Computed values

formula, system, theory, remark, result
atomic Cl adsorbed on amorphous HfO2 with 6.7 F per nm², coverage 0.84 per nm², ωB97M-V//r²SCAN+rVV10, "not checked against measurements; one small patch, and a learned potential made the glass; the surface is metastable, as it has a lower form", ΔE_ads (negative means binding) -0.92 eV; adsorption energy with respect to 1/2 Cl₂(g) 0.33 eV
hydroxylated α-Al₂O₃(0001) (15.3 bridging OH per nm²) with adsorbed SiCl₂, "coverage 0.73 per nm², intact", HSE06-D3//r²SCAN+rVV10, not checked against measurements, ΔE_ads (negative means binding) -1.84 eV
Ta(NMe2)5 adsorbed on amorphous SiO2 with 4.1 Si-CH3 per nm², "coverage 0.69 per nm², intact", rev-vdW-DF2//r²SCAN+rVV10, "not checked against measurements; one small patch, and a learned potential made the glass", ΔE_ads (negative means binding) -0.60 eV
C2H6 adsorbed on Ru(10-15), -, rev-vdW-DF2, this method missed its lab check, binding energy to the surface (negative if bound) -0.48 eV; formation energy relative to CH₄(g) and H₂(g) 0.24 eV
BF₃ on the fully Si–CH₃ terminated Si(111) surface, "coverage 0.87 per nm², intact", rev-vdW-DF2//r²SCAN+rVV10, "not checked against measurements; at best metastable, as a reacted form is lower in r2SCAN+rVV10", ΔE_ads (negative means binding) -0.16 eV
CH3 adsorbed on Mo(110) precovered with 2.3 (Cp) per nm², 1.75 nm² cell, r²SCAN+rVV10//rev-vdW-DF2, the same calculation in rev-vdW-DF2 missed its lab check on clean surfaces, binding energy to the surface (negative if bound) -2.59 eV